Computed values

Calculations on vanadium incorporated on the Zr sublattice in a sheet of Hf2ZrS4Se2 (substitution level 1/4) with HSE06 yield an electron affinity of 5.45 eV.